Simulation summary

With PW91, we obtain for the point defect Co_Cl[0] in a sheet of cobalt chloride (CoCl₂) (36-atom supercell) a M_tot per cell of 36 Bohr magnetons and a largest local magnetic moment (spin contribution) of 2.526 Bohr magnetons.